First-principles data

r2SCAN meta-GGA predicts that the (011) facet of farringtonite trimagnesium phosphate has a χ (semilocal DFT) of 2.33 eV and a semilocal IP of 8.24 eV.

DFT (PBEsol) predicts that Sc3AsTe2 (C2/m) has a magnetic moment per atom of 0.0 Bohr magnetons per atom.

r2SCAN meta-GGA gives Ca3Ir4Ge4 (I-43m) an elastic shear modulus of 45 GPa and a tensile modulus of 121 GPa.

r2SCAN meta-GGA gives germanium dissolved at low concentration in Hf4BN3 (Pm-3m) a solution enthalpy ΔH_sol of germanium of 2.08 eV, a germanium solution energy E_sol at saturation of 3.61 eV and a V(cell with one Ge solute) − V(pristine cell) of 15.9 Å^3.

r²SCAN+rVV10 gives K2In7Bi (P4mm) an enthalpy of formation of -0.2 eV atom⁻¹.

r²SCAN+rVV10 gives Cd3ZnSe4 (P-43m) a particle elongation (Gibbs–Wulff construction) of 1, a degree of flatness of the equilibrium particle shape of 1, a surface area fraction of the dominant form on the equilibrium crystal shape of 96 %, an area-weighted mean surface energy from the Wulff construction of 0.492 J m-2, an E_f of a 5 nm nanoparticle of -0.635 eV atom⁻¹ and a Wulff crystal sphericity of 0.92.

DFT (PBEsol) gives Ti5MoN6 (C2/m) a cell volume per atom of 9 A^3/atom.

r²SCAN+U predicts that SrBi3Fe3TiO12 (R3) has a ρ of 7.49 g/cm³ and an energy relative to competing phases of 17 meV atom⁻¹.